tetragonal LaPtAs (lanthanum platinum arsenide) (I4_1md, tetragonal), (110)-oriented surface, film 7.4 angstroms in thickness by HSE06 => conduction band minimum below the vacuum level 3.42 eV
tetragonal BaMgBiH (barium magnesium bismuth hydride) (P4/nmm, tetragonal), (101)-oriented surface, film 8.4 angstroms in thickness by HSE06 => conduction band minimum below the vacuum level 3.03 eV